GGA-PBEsol predicts that YNbO₄ [#4] ((100) in-plane biaxial strain of -2.4%) has a cell parameter a of 5.252 angstrom, a unit-cell parameter b of 5.053 angstrom, a c lattice constant of 5.205 angstrom, a volumetric mass density of 5.967 g cm⁻³, a mean NN distance of 2.016 angstrom and a min. Nb–1NN distance of 1.945 angstrom. In experiments on unstrained YNbO4 (C2/c), the density is 5.52 g/cm³. GGA-PBEsol predicts that TaNbN2 [Pmm2] has a mean density of states in a window of roughly ±0.2 eV centred on EF of 0.084 states/eV per atom. HSE06@PBE predicts that chalcopyrite AgInS2 [I-42d] has a theoretical E_gap of 1.4 eV. Experimentally, it has a band gap of 1.9 eV (chalcopyrite). vdW-DF predicts that LaRh2As2 [P4/nmm] (-0.75% biaxial strain in the (001) plane) has a V/N of 20 Å^3/atom. PBE0@PBE predicts that LiAgF4 [P21/c] has a theoretical Eg^dir of 4.525 eV. GFN1-xTB (tight binding) predicts that SiGe [R3m] has a V/N of 23 Å^3/atom. WC predicts that Mo₃RuPd₂Si₃ [#156] (remark: doubtful: it includes the strain energy of another functional's geometry) has an E_form of 0.1 eV per atom. GGA-PBEsol predicts that Na₂FeO₃ [#36] ((001) in-plane biaxial strain of +0.5%) has a maximum first-shell Na–neighbour separation r_max of 2.390 angstrom and a strain component in the direction normal to (001) of -0.513 %.